{"compound": "YAsTe", "space_group": "No. 62", "system": "+4.5% shear strain between [001] and [100]", "method": "LAK", "remark": "doubtful: the cells may differ in a second way, such as a distortion that only some of them made, so their differences needn't come from the stated change", "E_strain [meV/atom]": 2.767, "shearing stress (τ) [GPa]": 1.033}
{"compound": "Cr3Ge", "space_group": "Fm-3m", "system": "+1% biaxial strain in the (111) plane", "method": "DFT (LDA)", "remark": "doubtful", "E_strain [meV/atom]": 3.122, "mean in-plane stress σ_∥ (positive = tensile) [GPa]": 4.275}
{"compound": "In4NAs3", "space_group": "No. 25", "system": "+0.75% biaxial strain in the (001) plane", "method": "SevenNet-0 (machine-learned potential)", "E_strain [meV/atom]": 0.500, "mean in-plane stress σ_∥ (positive = tensile) [GPa]": 0.401}
{"compound": "V7Rh", "space_group": "I4/mmm", "system": "-1% biaxial strain in the (001) plane", "method": "DFT-r2SCAN", "remark": "doubtful", "E_strain [meV/atom]": 2.740}
{"compound": "ReMoS4", "system": "free-standing 2D crystal, +4.5% biaxial strain in its plane", "method": "PET-MAD-S 1.6 (machine-learned potential)", "E_strain [meV/atom]": 55.93, "mean in-plane stress (σ_xx + σ_yy)/2 (negative in compression) [N/m]": 6.660}
{"compound": "ilmenite-type MnGeO3", "space_group": "No. 148", "system": "-1.5% biaxial strain in the (0001) plane, other dimensions held", "method": "rigid-ion Morse (force field)", "E_strain [meV/atom]": 7.304, "mean in-plane stress σ_∥ (positive = tensile) [GPa]": -7.648}
{"compound": "Sn4HfS8Se2", "space_group": "No. 12", "system": "-1.5% biaxial strain in the (001) plane", "method": "SevenNet-l3i5+D3(BJ) (machine-learned potential)", "E_strain [meV/atom]": 2.414, "mean in-plane stress σ_∥ (positive = tensile) [GPa]": -1.176}
{"compound": "In6S7", "space_group": "No. 11", "system": "+1.6% uniaxial strain along [010]", "method": "PET-MAD-S 1.6 (machine-learned potential)", "E_strain [meV/atom]": 1.394, "tension-positive uniaxial stress [GPa]": 1.174}
{"compound": "ZnCd3Mg2S6", "space_group": "No. 10", "system": "-2% uniaxial strain along [001]", "method": "DFT-PBEsol", "E_strain [meV/atom]": 2.500, "tension-positive uniaxial stress [GPa]": -2.029}
{"compound": "Sn2HfS2Se4", "space_group": "No. 8", "system": "+0.8% uniaxial strain along [010]", "method": "rev-vdW-DF2", "E_strain [meV/atom]": 0.485, "tension-positive uniaxial stress [GPa]": 0.798}
{"compound": "Sn5STe4", "space_group": "No. 166", "system": "+2% biaxial strain in the (10-10) plane", "method": "GAM", "E_strain [meV/atom]": -3.106, "mean in-plane stress σ_∥ (positive = tensile) [GPa]": 0.775}
{"compound": "AuNb3", "space_group": "No. 223", "system": "-1.5% biaxial strain in the (111) plane", "method": "MACE-MPA-0 (machine-learned potential)", "E_strain [meV/atom]": 5.779, "mean in-plane stress σ_∥ (positive = tensile) [GPa]": -3.533}
{"compound": "Cd2Hg2ZnSe3S2", "space_group": "Cm", "system": "-1% biaxial strain in the (100) plane", "method": "PET-OMat-S (machine-learned potential)", "E_strain [meV/atom]": 1.231, "mean in-plane stress σ_∥ (positive = tensile) [GPa]": -0.730}
{"compound": "Sc4Se3Te3", "space_group": "No. 166", "system": "+0.75% biaxial strain in the (0001) plane", "method": "rev-vdW-DF2", "E_strain [meV/atom]": 0.831, "mean in-plane stress σ_∥ (positive = tensile) [GPa]": 0.724}
{"compound": "scheelite-type ZrGeO4", "system": "-1.5% biaxial strain in the (001) plane", "method": "rigid-ion Morse (force field)", "E_strain [meV/atom]": 9.327, "mean in-plane stress σ_∥ (positive = tensile) [GPa]": -9.695}
{"compound": "AuCa2O2Cl", "space_group": "No. 166", "system": "+2% biaxial strain in the (0001) plane, other dimensions held", "method": "DFT-PBEsol", "E_strain [meV/atom]": 6.289, "mean in-plane stress σ_∥ (positive = tensile) [GPa]": 2.847}
{"compound": "PtNi4", "space_group": "I4/m", "system": "+2.4% biaxial strain in the (001) plane", "method": "MEAM (force field)", "E_strain [meV/atom]": 10.79, "mean in-plane stress σ_∥ (positive = tensile) [GPa]": 6.173}
{"compound": "In2Co2Ir2ZrHf", "space_group": "No. 115", "system": "-0.8% biaxial strain in the (001) plane", "method": "DFT-r2SCAN", "remark": "doubtful", "E_strain [meV/atom]": 1.412}
{"compound": "CdZnGe2P2As2", "space_group": "No. 5", "system": "+4.5% shear strain between [010] and [100]", "method": "CHGNet 0.3.0 (machine-learned potential)", "E_strain [meV/atom]": 1.256, "shearing stress (τ) [GPa]": 0.387}
{"compound": "SrPbH2O2ClBr", "space_group": "P3m1", "system": "-0.8% uniaxial strain along [11-20]", "method": "CHGNet 0.3.0 (machine-learned potential)", "E_strain [meV/atom]": 0.083, "tension-positive uniaxial stress [GPa]": -0.174}
{"compound": "Si5Ge3Sn2", "space_group": "No. 8", "system": "+1.5% uniaxial strain along [001], other dimensions held", "method": "SevenNet-0 (machine-learned potential)", "E_strain [meV/atom]": 1.425, "tension-positive uniaxial stress [GPa]": 1.302}
{"compound": "Ag2VPO6", "space_group": "C2/m", "system": "+2% biaxial strain in the (100) plane", "method": "PET-MAD-S 1.6 (machine-learned potential)", "E_strain [meV/atom]": 5.733, "mean in-plane stress σ_∥ (positive = tensile) [GPa]": 3.644}
{"compound": "ZnCoRhTa", "space_group": "No. 216", "system": "+3.6% biaxial strain in the (110) plane, other dimensions held", "method": "PET-OMat-S (machine-learned potential)", "E_strain [meV/atom]": 45.83, "mean in-plane stress σ_∥ (positive = tensile) [GPa]": 13.29}
{"compound": "AgHF2", "space_group": "No. 194", "system": "+1.6% biaxial strain in the (0001) plane", "method": "MS1", "E_strain [meV/atom]": 0.505, "mean in-plane stress σ_∥ (positive = tensile) [GPa]": 0.454}